Computed values

With RPBE//rev-vdW-DF2, we obtain for the reaction TiF* + H* → Ti* + HF* on Si-terminated C49-TiSi2(021) (axes a < c < b) (remark: this method puts whole depositions too far uphill) a reaction energy relative to isolated adsorbed species, without coadsorbate interactions of 2.27 eV. Calculations on the reaction RuO(Me-amd)* → Ru(Me-amd)* + O* on Ru(10-11) (Me-amd: N,N'-dimethylacetamidinate) with rev-vdW-DF2 (remark: this method puts whole depositions too far uphill) yield a reaction energy relative to isolated adsorbed species, without coadsorbate interactions of 0.04 eV.